[TM] Y2Si2O7 (P43212): effective mass of electrons = 0.83 m_e
[WC] AlInS₂ (P1̄) (remark: doubtful: the gap is so narrow that the bands may be inverted): effective mass of electrons = 0.19 m_e